Computed values

Q: What does MACE-MPA-0 (machine-learned potential) give for Au2Pd2W (space group Cm)?
A: The volume is 16.1 Å3/atom.

Task: estimate the LDA result for VCu2S4 (space group P-42m).
Answer: volume 19.2 Å3/atom

Q: What does MACE-MPA-0 (machine-learned potential) give for HfZr5VSb2 (space group Amm2)?
A: The volume is 21.6 Å3/atom.

Task: estimate the PBEsol result for BiSb3Se6 (space group P21/m).
Answer: volume 27.4 Å3/atom